Computed values

crystal & symmetry & functional & remark & lowest plasmon energy (best-conducting or mean polarization) [eV] \\
\hline
In$_{3}$SnO$_{6}$ & Ia$\bar{3}$ & r2SCAN+rVV10, for the best-conducting or the mean polarisation & - & 1.81 \\
K$_{4}$PdAu$_{5}$ & C2/m & r2SCAN, for the best-conducting or the mean polarisation & - & 6.53 \\
TaMn2 & P63/mmc & r2SCAN, for the best-conducting or the mean polarisation & above a zero of ε1 at 0.35 eV that is too damped to count & 8.54 \\
Mg2CoH6 & Fm-3m & r2SCAN, for the best-conducting or the mean polarisation & above a zero of ε1 at 1.95 eV that is too damped to count & 2.15 \\